First-principles data

Formula  System  Method  Remark  Result
interstitial H near the interface in model 2 of a-SiO₂ on a-InGaZnO₄  d = 5.0 Å from interface 2 into a-SiO₂, bonding: 1 O (q = +1), 1 Si (q = -1)  TASK  one site in one model; one charge is only metastable; the same calculation in HSE06 missed its lab check  transition level above valence band of amorphous InGaZnO4 (+1/0) 4.70 eV; transition level above valence band of amorphous InGaZnO4 (+1/-1) 2.79 eV
missing O atom with H added, near the boundary of amorphous Al₂O₃ on amorphous InGaZnO₄  1.2 Å from interface 1 on the amorphous Al₂O₃ side  TASK  one site in one model; one charge is only metastable; the glass itself may hold the carrier; the passivant doesn't stay bonded at the defect; includes a wider rearrangement of the stack; the same calculation in HSE06 missed its lab check  transition level above valence band of amorphous InGaZnO4 (+3/+2) 3.13 eV